O8 Si3 Sn1 (space group Immm) (biaxially strained by -1.5% in the (010) plane) was studied in rigid-ion Morse (force field), where its volume equals 9 Å³ per atom.